First-principles data

Task: estimate the ωB97X result for Ga3AlP2As2 (R3m).
Answer: calculated smallest direct gap 6.779 eV

Q: What does GGA-PBEsol give for Ru6Zr2C (Fm-3m)?
A: The heat of formation is -0.3 eV/atom.

Task: estimate the EAM (force field) result for TiNiCu4Al2 (Pmmm) (-2% biaxial strain in the (010) plane).
Answer: atomic volume 14 A^3/atom

Q: What does r²SCAN give for TaBi2NaO6 (R3) (R3 ordered phase, 46% dissimilar pairs)?
A: The relative energy taking the R3 atomic ordering with 100% unlike-species pairs as zero is 41.61 meV atom⁻¹.

Q: What does HSE give for Zn4Nb (R-3m)?
A: The calculated E_gap is 0.0 eV.

Task: estimate the GGA-PBEsol result for MnPtCo2 (Pmmm) (remark: not the ground state).
Answer: magnetization M 0.9 μB/atom

Q: What does SOGGA11 give for PtGe2SSe2 (P3m1)?
A: The atomic volume is 18 A^3/atom.

Task: estimate the PET-OMat-S (machine-learned potential) result for AlCo5Si4 (P4/mmm).
Answer: atomic volume 11 A^3/atom

Task: estimate the SevenNet-l3i5 (machine-learned potential) result for CuAu7 (I4/mmm).
Answer: atomic volume 17 A^3/atom

Task: estimate the DFT-LDA result for ordered Ge1.25Si1.75C (Pm).
Answer: N(E) within ~0.4 eV of EF 0.078 states/eV per atom

Q: What does r²SCAN give for Zn3Ni2Nb2 (C2/m) (+2% strain along the [010] axis, no transverse cell relaxation)?
A: The calculated E_gap is 0.0 eV.

Q: What does PET-MAD-S 1.6+D3(BJ) (machine-learned potential) give for Al4Ga4Se7S (P3m1) (at p = 1.5 GPa)?
A: The atomic volume is 23 A^3/atom.